[r2SCAN+U] KBaCu3O6 (space group Immm, orthorhombic): ρ_calc = 4.28 g/cm³